Y₃Si₅ on a Si(111) substrate, with segregated Ba
functional: r2SCAN
specific interface energy γi: 0.11 J m⁻²

Hf2Ni on AlN(0001)
functional: r2SCAN
specific interface energy γi: 1.31 J m⁻²